{"compound": "FeSnPb2O6", "space_group": "R-3", "system": "R-3 order with 0% unlike pairs", "method": "DFT (r2SCAN)", "remark": "doubtful: it includes the strain energy of another functional's geometry", "configurational energy (R3 ordering taken as zero) [meV per atom]": -9.634}
{"compound": "rhombohedral ZrTiSnS6", "space_group": "R-3", "system": "R-3 atomic arrangement with 100% mixed pairs", "method": "HSE06+D3", "configurational energy (R3 ordering taken as zero) [meV per atom]": 0.058}
{"compound": "trigonal Mo3IrPtAl3", "space_group": "P3", "system": "P3 atomic arrangement with 50% mixed pairs", "method": "hybrid DFT (HSE06)", "remark": "doubtful: it includes the strain energy of another functional's geometry", "configurational energy (R3 ordering taken as zero) [meV per atom]": -4.673}
{"compound": "rhombohedral SiGeSb2Se6", "space_group": "R-3", "system": "R-3 atomic arrangement with 100% mixed pairs", "method": "rev-vdW-DF2", "configurational energy (R3 ordering taken as zero) [meV per atom]": 0.177}
{"compound": "Cd2SiGeO6", "space_group": "R-3", "system": "R-3 order with 0% unlike pairs", "method": "hybrid DFT (HSE06)", "configurational energy (R3 ordering taken as zero) [meV per atom]": 11.78}
{"compound": "rhombohedral Ca2NiPdO6", "space_group": "R-3", "system": "R-3 atomic arrangement with 0% mixed pairs", "method": "PET-MAD-S 1.6 (machine-learned potential)", "configurational energy (R3 ordering taken as zero) [meV per atom]": 13.97}
{"compound": "rhombohedral HfTiSnS6", "space_group": "R-3", "system": "R-3 atomic arrangement with 0% mixed pairs", "method": "r²SCAN+D3(BJ)", "configurational energy (R3 ordering taken as zero) [meV per atom]": 4.511}
{"compound": "rhombohedral ScIn3S6", "space_group": "R32", "system": "R32 atomic arrangement with 50% mixed pairs", "method": "HSE12s", "remark": "doubtful: it includes the strain energy of another functional's geometry", "configurational energy (R3 ordering taken as zero) [meV per atom]": 3.433}
{"compound": "rhombohedral Ge2AlTaO6", "space_group": "R-3", "system": "R-3 atomic arrangement with 100% mixed pairs", "method": "MACE-MPA-0 (machine-learned potential)", "remark": "doubtful: it includes the strain energy of another functional's geometry", "configurational energy (R3 ordering taken as zero) [meV per atom]": 0.115}
{"compound": "rhombohedral Li2SiWO6", "space_group": "R-3", "system": "R-3 atomic arrangement with 0% mixed pairs", "method": "PBEsol0", "remark": "doubtful: it includes the strain energy of another functional's geometry", "configurational energy (R3 ordering taken as zero) [meV per atom]": 197.4}
{"compound": "Rh4BiP3S4", "space_group": "R3", "system": "P1 order with 50% unlike pairs", "method": "MS0", "remark": "doubtful: it includes the strain energy of another functional's geometry", "configurational energy (R3 ordering taken as zero) [meV per atom]": 0.046}
{"compound": "As3SeS2Cl3", "space_group": "P1", "system": "P1 order with 33% unlike pairs", "method": "DFT (LDA)", "remark": "doubtful: it includes the strain energy of another functional's geometry", "configurational energy (R3 ordering taken as zero) [meV per atom]": 108.7}
{"compound": "rhombohedral HfZrSnSe6", "space_group": "R-3", "system": "R-3 atomic arrangement with 100% mixed pairs", "method": "HSE06+D3", "configurational energy (R3 ordering taken as zero) [meV per atom]": 0.068}